Calculated properties

Al<sub>5</sub>Co<sub>2</sub>CuNiRu (Amm2, no. 38) was studied in r²SCAN, where its near-Fermi-level density of states (DOS, window half-width ≈ 0.2 eV) equals 0.366 states/eV per atom.
Within HSE06+D3, C<sub>3</sub>H<sub>5</sub>NTe<sub>2</sub> (P-1, no. 2) (at 4 GPa) is found to have a calculated energy gap of 1.96 eV.